Q: What does DFT (PBEsol) give for ZrPdIn in Cmcm, #63?
A: The bulk modulus is 127 GPa.